First-principles data

r2SCAN ΔSCF on r2SCAN+rVV10 geometries gives an O atom (in CH3O3S; bonded to S; one of 2 alike) of the adsorbed product of the step OH* + MeSO3H → O3SMe* + H2O on amorphous SiO2 with a surface OH density of 4.1 nm⁻² (adsorbate coverage of 0.69 per nm²) (remark: not checked against measurements; one small patch, and a learned potential made the glass; the surface is metastable, as it has a lower form; the product may have lower forms) an O 1s CLS w.r.t. the S-bound O site of gas-phase MsOH of -0.17 eV, an initial-state part of the O 1s shift (relative to O bonded to S in gaseous MeSO3H) of 0.81 eV and a final-state (screening) part of the O 1s shift (relative to O bonded to S in gaseous MeSO3H) of -0.98 eV.
r2SCAN+rVV10 gives a surface Ru atom (bonded to H and 9 Ru; level with the adsorbate-free surface's top heavy atom; one of 4 alike) beside reacted SiH3Cl (split into ClSi (on Ru) and 3 × H (on Ru)) on pristine ruthenium (0001) substrate (adsorbate coverage of 0.99 per nm²) (remark: other products may be lower) a Ru-H bond distance of 1.95 Å, a shortest Ru-Ru bond distance of 2.57 Å and a length of the longest ruthenium–ruthenium bond of 2.72 Å.
HSE06 on r2SCAN geometries predicts that a Ga atom (neighbours O at 1.81, 1.84, 1.87 and 1.88 Å; nearest metal Zn at 2.89 Å; 2.83 Å from the defect) at interstitial H (charge 0; as H on metal; nearest metals Zn at 1.7 Å, Zn at 1.7 Å, Ga at 2.8 Å, Zn at 2.8 Å and Zn at 3.1 Å) in a-In–Ga–Zn–O with cation ratio In:Ga:Zn = 1:3:6 (remark: a learned potential made the glass; the structure isn't a minimum in HSE06; this method's Ga and In couplings were 30 to 70% too small in two measured radicals; the isotropic part lacks core polarization; this form is never the stable one in HSE06) has a ⁶⁹Ga isotropic hyperfine coupling constant of -32.1 MHz, a smallest-magnitude principal value of the ⁶⁹Ga hyperfine tensor of -31.6 MHz, a principal ⁶⁹Ga HFCC (middle in magnitude) of -32.0 MHz and a largest-magnitude ⁶⁹Ga A-tensor principal component of -32.6 MHz.
r2SCAN with semicore states gives a Ga atom (bonded to 6 O at 1.86 to 2.16 Å) in a-In–Ga–Zn–O with cation ratio In:Ga:Zn = 3:1:1 (quenched sample no. 1, free of defects) (remark: such values missed their lab check; a learned potential made the glass) a nuclear quadrupole coupling constant C_Q of ⁷¹Ga of -27.1 MHz.